Simulation summary

F1 O3 Sc1 Sr2(100) [P4/nmm], 8.0 Å thick layer / r2SCAN+D3(BJ)-ATM / E_vac − E_CBM: 1.0 eV
Al2 Bi1 Sb1(110) [I4̄2d], 4.4 Å thick layer / vdW-DF2 / E_vac − E_CBM: 3.4 eV
hexagonal diamond Si [P63/mmc], (10-11) surface, 4.4 Å film, hydrogen-capped / r2SCAN / E_vac − E_CBM: 3.3 eV
As2 Cd1 Ge1 Rb1(110) [P1̄], 12.5 Å thick layer / HSE06 / E_vac − E_CBM: 2.5 eV
americium trichloride (AmCl₃) [P6₃/m], (0001) slab, 4.1 Å thick layer / PBEsol+U / E_vac − E_CBM: 5.3 eV
K1 P1 Zn1(112̄0) [P6₃/mmc], 8.1 Å thick layer / BEEF-vdW / E_vac − E_CBM: 2.8 eV
copper(II) niobate (CuNb₂O₆) [P1̄], (100) slab, 3.6 Å thick layer / r2SCAN+D3(BJ) (remark: not the ground state) / E_vac − E_CBM: 5.3 eV
ordered Mg₀.₂₅Zn₀.₇₅S₀.₇₅Se₀.₂₅(112̄0) [P3m1], 9.7 Å thick layer / MS1 / E_vac − E_CBM: 3.2 eV
Pb4 Se2 Sn1 Te3(010) [Cm], 8.9 Å thick layer / r2SCAN / E_vac − E_CBM: 3.7 eV
ordered CdS₀.₂Te₀.₈(100) [Imm2], 6.7 Å thick layer / PBEsol / E_vac − E_CBM: 3.8 eV
double perovskite Sc₂MnNiO₆(010), 5.3 Å thick layer / r2SCAN (remark: not the ground state) / E_vac − E_CBM: 4.4 eV
ZnTa2O6 [Imm2], (100) surface, 8.4 Å film / HSE06 / E_vac − E_CBM: 3.0 eV
ordered W₀.₅Mo₀.₅STe [Pm], isolated sheet, layer count 3 / r2SCAN+rVV10 (remark: doubtful) / E_vac − E_CBM: 5.1 eV
Ga1 O3 Si1(101̄0) [P3̄1m], 8.1 Å thick layer / PBEsol / E_vac − E_CBM: 4.4 eV
magnesium carbodiimide (MgCN₂) [R3̄m], (101̄0) slab, 7.5 Å thick layer / LDA / E_vac − E_CBM: 4.1 eV
Ga2SSe2 [Cm], (010) surface, 7.5 Å film / LDA / E_vac − E_CBM: 3.9 eV
La1 P2 Sb1(010) [Cm], 4.0 Å thick layer / HSE06 / E_vac − E_CBM: 4.7 eV
Pb1 Se2 Sn2 Te1(112̄0) [P3m1], 4.3 Å thick layer / MS-B86bl / E_vac − E_CBM: 3.4 eV
At2 Cd1 [R3̄m], isolated sheet, layer count 4 / PBEsol / E_vac − E_CBM: 4.3 eV
Ga3As2Sb [P31m], (10-10) surface, 6.2 Å film / PBEsol / E_vac − E_CBM: 4.6 eV
trimagnesium dibismuthide (Mg₃Bi₂) [R3̄c], (0001) slab, 17.2 Å thick layer / r2SCAN / E_vac − E_CBM: 4.7 eV
As2 Cs4 Zn1(112̄0) [R3̄m], 15.4 Å thick layer / HISS+SOC / E_vac − E_CBM: 1.7 eV
Cl1 Na1 O2(100) [C2/c], 8.7 Å thick layer / HSE12 / E_vac − E_CBM: 1.3 eV
cadmium polonide (CdPo) [F4̄3m], (110) slab, 9.5 Å thick layer / PBEsol / E_vac − E_CBM: 4.1 eV